silver at the Σ9 (221)[1-10] symmetric tilt grain boundary in fcc rhodium, one solute atom per 0.87 nm² by PBEsol (remark: the same calculation in r2SCAN missed its lab check) => energy change on moving the solute from a substitutional site in bulk Rh to the most stable segregation site -0.33 eV
Pd at the coincidence interface of Rh(111) with β-Si3N4(0001), substituting for Rh 3.2 Å from the interface plane, one solute atom per 1.56 nm², matched at 25:3 surface cells, rotated by 30°, Si3N4 strained by 2% and 2% by r2SCAN (remark: not checked against measurements; an idealized interface, with no sites tried inside the Si3N4) => solute binding energy relative to a substitutional site in bulk Rh, negative if bound -0.06 eV
Sn at the Rh(111)/TiN(111) coincidence interface with Ti-terminated TiN, substituting on the most open Rh site, one solute atom per 1.00 nm², matched at 16:13 surface cells, rotated by 13.9°, TiN strained by -0.4% and -0.4% by r2SCAN (remark: not checked against measurements; an idealized interface, with no sites tried inside the TiN) => solute binding energy relative to a substitutional site in bulk Rh, negative if bound 0.64 eV